First-principles data

crystal	symmetry	theory	mean distance from the Ti site to its 12 nearest neighbours [Å]
NbTiGa₆	C2/m	PBEsol	2.796